cyclo[CH(SiI2)CHCHCHCH]* → cyclo[CH(SiI)CHCHCHCH]* + I* on Ni/Si-terminated NiSi(111) by rev-vdW-DF2 => TS Si···I distance (bond cleavage) 3.43 Å, rigid-slab imaginary frequency at the first-order saddle point, given as a positive number 67 cm-1, Bader charge on the adsorbate in the transition state (net) -1.22 e, ZPE difference between transition state and initial state -0.02 eV
decomposition of chemisorbed SiI into iodine and silicon adatoms on Mo(110) pre-covered with 16.9 silicon atoms per nm², in-plane cell area 1.12 nm² by rev-vdW-DF2 (remark: the barrier may be too high, as the path starts above the reactants' lowest state; the saddle has no imaginary mode on a rigid slab) => TS Si···I distance (bond cleavage) 2.88 Å, Bader charge on the adsorbate in the transition state (net) -0.03 e, ZPE difference between transition state and initial state -0.03 eV
cyclo[CH(SiI2)CHCHCHCH]* → cyclo[CH(SiI)CHCHCHCH]* + I* on Ni-terminated δ-Ni2Si(100) (axes b < a < c) by rev-vdW-DF2 => TS Si···I distance (bond cleavage) 3.39 Å, rigid-slab imaginary frequency at the first-order saddle point, given as a positive number 21 cm-1, Bader charge on the adsorbate in the transition state (net) -0.30 e, ZPE difference between transition state and initial state -0.01 eV
the reaction SiF3I* → SiF3* + I* on Mo/Si-terminated tetragonal MoSi2(110) by rev-vdW-DF2 (remark: DFT didn't follow the whole path) => TS Si···I distance (bond cleavage) 2.56 Å, rigid-slab imaginary frequency at the first-order saddle point, given as a positive number 67 cm-1, Bader charge on the adsorbate in the transition state (net) -0.19 e, ZPE difference between transition state and initial state -0.02 eV
SiI3OC(CH3)(CHC(CH3)(O))* → SiI2OC(CH3)(CHC(CH3)(O))* + I* on Si-terminated CoSi2(111) by rev-vdW-DF2 => TS Si···I distance (bond cleavage) 2.73 Å, rigid-slab imaginary frequency at the first-order saddle point, given as a positive number 58 cm-1, Bader charge on the adsorbate in the transition state (net) -1.34 e, ZPE difference between transition state and initial state -0.02 eV
the reaction SiCl3I* → SiCl3* + I* on Si-terminated NbSi2(10-12) by rev-vdW-DF2 => TS Si···I distance (bond cleavage) 2.74 Å, rigid-slab imaginary frequency at the first-order saddle point, given as a positive number 66 cm-1, Bader charge on the adsorbate in the transition state (net) -0.30 e, ZPE difference between transition state and initial state -0.02 eV
SiF2I2* dissociation to SiF2I* + I* on Si-terminated RhSi(011), a MnP-type structure indexed with b < a < c by rev-vdW-DF2 => TS Si···I distance (bond cleavage) 2.86 Å, rigid-slab imaginary frequency at the first-order saddle point, given as a positive number 42 cm-1, Bader charge on the adsorbate in the transition state (net) -0.31 e, ZPE difference between transition state and initial state -0.03 eV
breakup of surface-bound SiBr2I into surface-bound SiBr2 and I fragments on (021)-oriented, Si-terminated C49 TiSi2 (crystal axes chosen so that a < c < b) by rev-vdW-DF2 (remark: a lower path, on which other bonds change too, may exist; the barrier may be far too high, as the path may not begin at the reactant's lowest pose) => TS Si···I distance (bond cleavage) 3.59 Å, rigid-slab imaginary frequency at the first-order saddle point, given as a positive number 112 cm-1, Bader charge on the adsorbate in the transition state (net) -0.68 e, ZPE difference between transition state and initial state -0.01 eV
elementary step SiH2I* → SiH2* + I* at the Co/Si-terminated (100) surface of CoSi by rev-vdW-DF2 (remark: the saddle has no imaginary mode on a rigid slab) => TS Si···I distance (bond cleavage) 3.29 Å, Bader charge on the adsorbate in the transition state (net) -0.06 e, ZPE difference between transition state and initial state -0.01 eV
SiHI* → SiH* + I* on the Si-terminated Mo3Si(110) surface by rev-vdW-DF2 => TS Si···I distance (bond cleavage) 2.92 Å, rigid-slab imaginary frequency at the first-order saddle point, given as a positive number 92 cm-1, Bader charge on the adsorbate in the transition state (net) -0.30 e, ZPE difference between transition state and initial state -0.02 eV